Compound & System & Theory & Remark & Result \\
\hline
amorphous In-Ga mixed oxide with a molar In-to-Ga ratio of 2:1 & O atom (neighbours Ga at 1.92 Å (which has 5 O), In at 2.06 Å (6 O), In at 2.13 Å (6 O)), defect-free, melt-quenched sample 3, broadened by 1 eV, energy scale aligned to the experimental peak of ZnO & r2SCAN with half a core hole & such values missed their lab check; a learned potential made the glass & O K-edge onset energy (σ = 0.25 Mb) 531.21 eV; spectral centroid Ec of the oxygen K-edge absorption in the range 528 to 548 eV 539.22 eV; O K-edge NEXAFS peak position (1st of 2) 534.7 eV; photon energy of O K-edge absorption peak 2 of 2 540.8 eV \\
amorphous In-Zn oxide (In:Zn = 2:1) & O atom (neighbours Zn at 2.08 Å (which has 5 O), In at 2.11 Å (6 O), In at 2.11 Å (5 O), In at 2.50 Å (6 O)), defect-free, quenched sample 5, 1 eV broadening, energy scale calibrated to ZnO's measured peak & r2SCAN with a full core hole & such values missed their lab check; a learned potential made the glass & O K-edge onset energy (σ = 0.25 Mb) 531.68 eV; spectral centroid Ec of the oxygen K-edge absorption in the range 528 to 548 eV 537.91 eV; O K-edge NEXAFS peak position (1st of 3) 533.9 eV; photon energy of O K-edge absorption peak 2 of 3 536.9 eV; oxygen K-edge NEXAFS peak position (3rd peak out of 3) 539.6 eV \\
amorphous 3:2:1 indium-gallium-zinc oxide & O atom (neighbours Ga at 1.80 Å (which has 4 O), Ga at 1.88 Å (5 O), Ga at 1.96 Å (6 O)), defect-free, melt-quenched sample 2, broadened by 1 eV, energy scale aligned to the experimental peak of ZnO & r2SCAN with a full core hole & such values missed their lab check; a learned potential made the glass & O K-edge onset energy (σ = 0.25 Mb) 532.85 eV; spectral centroid Ec of the oxygen K-edge absorption in the range 528 to 548 eV 538.95 eV; O K-edge NEXAFS peak position (1st of 3) 535.9 eV; photon energy of O K-edge absorption peak 2 of 3 537.9 eV; oxygen K-edge NEXAFS peak position (3rd peak out of 3) 541.4 eV \\
amorphous 2:1:3 indium-gallium-zinc oxide & O atom (neighbours Zn at 1.95 Å (which has 4 O), Zn at 1.96 Å (4 O), Ga at 1.98 Å (5 O), Zn at 2.09 Å (5 O)), defect-free, melt-quenched sample 7, broadened by 1 eV, energy scale aligned to the experimental peak of ZnO & r2SCAN with a full core hole & such values missed their lab check; a learned potential made the glass & O K-edge onset energy (σ = 0.25 Mb) 531.83 eV; spectral centroid Ec of the oxygen K-edge absorption in the range 528 to 548 eV 538.79 eV; O K-edge NEXAFS peak position (1st of 6) 533.3 eV; photon energy of O K-edge absorption peak 2 of 6 535.1 eV; oxygen K-edge NEXAFS peak position (3rd peak out of 6) 536.5 eV; 4th peak energy in O K-XANES (of 6 peaks) 538.5 eV \\
amorphous Ga-Zn mixed oxide with a molar Ga-to-Zn ratio of 2:1 & O atom (neighbours Ga at 1.86 Å (which has 4 O), Ga at 1.89 Å (4 O), Ga at 1.90 Å (4 O)), defect-free, melt-quenched sample 8, broadened by 1 eV, energy scale aligned to the experimental peak of ZnO & LAK with a full core hole on r2SCAN geometries & such values missed their lab check; a learned potential made the glass & O K-edge onset energy (σ = 0.25 Mb) 533.09 eV; spectral centroid Ec of the oxygen K-edge absorption in the range 528 to 548 eV 538.99 eV; O K-edge NEXAFS peak position (1st of 3) 534.7 eV; photon energy of O K-edge absorption peak 2 of 3 538.1 eV; oxygen K-edge NEXAFS peak position (3rd peak out of 3) 546.2 eV \\
amorphous 1:2:1 indium-gallium-zinc oxide & O atom (neighbours Ga at 1.85 Å (which has 4 O), Ga at 1.86 Å (4 O), Zn at 2.03 Å (4 O); 3.43 Å from the defect) at an O vacancy (charge 0; the missing O was bonded to 1 In, 1 Ga and 1 Zn; nearest metals In at 1.3 Å, Ga at 1.7 Å, Zn at 3.2 Å, In at 3.4 Å and Zn at 3.5 Å), 1 eV smearing, energy calibration from the experimental ZnO peak position & r2SCAN with a full core hole & such values missed their lab check; a learned potential made the glass; includes a lasting rearrangement of the glass & O K-edge onset energy (σ = 0.25 Mb) 532.45 eV; spectral centroid Ec of the oxygen K-edge absorption in the range 528 to 548 eV 538.61 eV; O K-edge NEXAFS peak position (1st of 2) 534.1 eV; photon energy of O K-edge absorption peak 2 of 2 538.5 eV \\
amorphous In-Ga-Zn oxide (In:Ga:Zn = 2:3:1) & O atom (neighbours Ga at 1.91 Å (which has 5 O), In at 2.05 Å (5 O), In at 2.05 Å (5 O)), defect-free, quenched sample 4, 1 eV broadening, energy scale calibrated to ZnO's measured peak & r2SCAN with half a core hole & such values missed their lab check; a learned potential made the glass & O K-edge onset energy (σ = 0.25 Mb) 531.66 eV; spectral centroid Ec of the oxygen K-edge absorption in the range 528 to 548 eV 538.87 eV; O K-edge NEXAFS peak position (1st of 3) 533.5 eV; photon energy of O K-edge absorption peak 2 of 3 539.2 eV; oxygen K-edge NEXAFS peak position (3rd peak out of 3) 546.0 eV \\
amorphous In-Ga-Zn oxide (In:Ga:Zn = 1:3:2) & O atom (neighbours Ga at 1.84 Å (which has 4 O), Zn at 1.90 Å (3 O), Zn at 2.13 Å (4 O), In at 2.37 Å (6 O); 3.01 Å from the defect) at an O vacancy (charge +2; the missing O was bonded to 1 In, 1 Ga and 1 Zn; nearest metals Zn at 2.4 Å, In at 2.9 Å, Ga at 3.2 Å, Ga at 3.3 Å and Ga at 3.4 Å), 1 eV broadening, energy scale calibrated to ZnO's measured peak & r2SCAN with half a core hole & such values missed their lab check; a learned potential made the glass & O K-edge onset energy (σ = 0.25 Mb) 532.43 eV; spectral centroid Ec of the oxygen K-edge absorption in the range 528 to 548 eV 538.74 eV; O K-edge NEXAFS peak position (1st of 2) 536.5 eV; photon energy of O K-edge absorption peak 2 of 2 544.6 eV \\